DFT results

BeSn2Si2O7 in P-421m by r2SCAN → crystal density 3.76 g cm⁻³, energy of cohesion 5.67 eV per atom
hexagonal calcium monotelluride in P6_3/mmc by r2SCAN+rVV10 → crystal density 3.54 g cm⁻³, decomposition energy ΔE_d (compound minus competing phases) 173 meV atom⁻¹, energy of cohesion 4.10 eV per atom [experimental value: CaTe (B1, Fm-3m): density = 4.33 g/cm³; CaTe (Fm-3m): cohesive energy = 3.43 eV per atom (heats of formation)]